DFT results

r2SCAN meta-GGA predicts that Fe3RuPt4 [I4/mmm] (remark: not the ground state) has a computed energy band gap of 0.00 eV. DFT (PBEsol) gives Cd4SSe2Te [P-4m2] a ΘD (elastic) of 180.7 K. In the lab, unstrained ZnO (P63mc) shows a band gap of 3.25 eV. r2SCAN50 gives rock salt zinc oxide [Fm-3m] (-0.5% [001] uniaxial strain) a computed smallest direct gap of 7.865 eV, an E(ε) − E(0) of 0.140 meV per atom and a uniaxial stress (+ tensile, − compressive) of -0.968 GPa. DFT (PBEsol) predicts that tantalum phosphide (TaP) [I41md] (+0.8% biaxial strain parallel to (001)) has an E(ε) − E(0) of 2.604 meV per atom and an average in-plane stress (tensile positive) of 3.350 GPa. vdW-DF3-opt2 predicts that Co4NiPtGa6 [I4/mmm] has an average volume per atom of 12.3 Å³/atom. HSE06 hybrid DFT predicts that Sc2ZrAg3 [P4/mmm] (in the Sc2ZrPd3 lattice) has a computed energy band gap of 0.00 eV. r2SCAN meta-GGA predicts that Ag2Ga2S3Te [C2] (remark: without LO-TO splitting) has a maximum zone-center phonon frequency (no LO-TO splitting) of 343 cm⁻¹. PET-OMAD-S (machine-learned potential) predicts that TaZr2Mo5 [I4/mmm] has an average volume per atom of 16.8 Å³/atom. r2SCAN meta-GGA gives CaLaCu2As2 [P-3m1] an E_form of -1.01 eV per atom. PBEsol+DMFT predicts that Zr2PtNiGe2 [P-4m2] has a largest screened d-shell local moment in the paramagnetic phase of 0.000 μB and a maximum instantaneous local moment of a d shell of 1.021 μB. PET-OMat-S (machine-learned potential) gives BaSrPb4Te6 [C2/m] an E_form of -0.85 eV per atom. HSE06 hybrid DFT gives LaLuNiCu [Amm2] (remark: doubtful: it includes the strain energy of another functional's geometry) an E_form of -0.27 eV per atom.